First-principles data

Formula; Symmetry; Case; Functional; Remark; Result
Cd3Hg2Te6Zn; Cm; -1.5% (001) biaxial strain; Stillinger-Weber (force field); -; "E_strain 3.546 meV atom⁻¹; average in-plane normal stress (+ tensile, − compressive) -1.162 GPa"
GaIn3SSe3; R3m; +1.2% shear deformation between [11-20] and [0001]; SevenNet-l3i5+D3(BJ) (machine-learned potential); -; "E_strain 0.090 meV atom⁻¹; shear stress τ 0.085 GPa"
Fe13Ni; Amm2; -1.5% (100) biaxial strain; PET-OMat-S (machine-learned potential); -; "E_strain 5.605 meV atom⁻¹; average in-plane normal stress (+ tensile, − compressive) -6.387 GPa"
CdO; Fm-3m; +2.25% uniaxial strain along [001]; DFT (PBEsol); -; "E_strain 2.529 meV atom⁻¹; stress along the uniaxial loading direction (positive for tension) 2.898 GPa"
LaMnO6Sb; P312; +2% biaxial strain in (0001), no Poisson relaxation; PET-OMat-S (machine-learned potential); -; "E_strain 11.49 meV atom⁻¹; average in-plane normal stress (+ tensile, − compressive) 6.458 GPa"
monoclinic Bi2O3; -; uniaxial strain ε = -1% along [100]; SevenNet-l3i5 (machine-learned potential); -; "E_strain 0.285 meV atom⁻¹; stress along the uniaxial loading direction (positive for tension) -0.533 GPa"
Cu2ZnGeTe4; I-4; +0.5% uniaxial strain along [001]; optPBE-vdW; -; "E_strain 0.072 meV atom⁻¹; stress along the uniaxial loading direction (positive for tension) 0.191 GPa"
AlAs3Ga3Sb; R3m; -2.4% (0001) biaxial strain; r2SCAN meta-GGA; -; "E_strain 14.66 meV atom⁻¹; average in-plane normal stress (+ tensile, − compressive) -4.109 GPa"
SeTa2; P4/nmm; -2% (001) biaxial strain; BEEF-vdW; doubtful; E_strain 15.09 meV atom⁻¹
Cr2Mo3; P4/mmm; uniaxial strain ε = -1.2% along [001]; PET-OMat-S (machine-learned potential); -; "E_strain 2.264 meV atom⁻¹; stress along the uniaxial loading direction (positive for tension) -4.308 GPa"
Sb4SiTe7; P-3m1; +1.2% (0001) biaxial strain; r²SCAN+rVV10; -; "E_strain 2.184 meV atom⁻¹; average in-plane normal stress (+ tensile, − compressive) 0.926 GPa"
In2MnO6Sn; R3; -1.5% (10-10) biaxial strain; PET-OMat-S (machine-learned potential); -; "E_strain 3.842 meV atom⁻¹; average in-plane normal stress (+ tensile, − compressive) -3.255 GPa"
LaPdSi2; Cmcm; +2.25% biaxial strain in (001), no Poisson relaxation; HISS+SOC; -; "E_strain 14.86 meV atom⁻¹; average in-plane normal stress (+ tensile, − compressive) 5.169 GPa"
InN2STi4; P-6m2; +2.4% biaxial strain in (11-20), no Poisson relaxation; PET-OMat-S (machine-learned potential); -; "E_strain 15.57 meV atom⁻¹; average in-plane normal stress (+ tensile, − compressive) 7.309 GPa"
MoNb5Sn2; P-4m2; -1% (001) biaxial strain; PET-OMat-S (machine-learned potential); -; "E_strain 3.034 meV atom⁻¹; average in-plane normal stress (+ tensile, − compressive) -2.841 GPa"
C7H5NO5; P-1; +0.75% (001) biaxial strain; rVV10; -; "E_strain 0.097 meV atom⁻¹; average in-plane normal stress (+ tensile, − compressive) 0.224 GPa"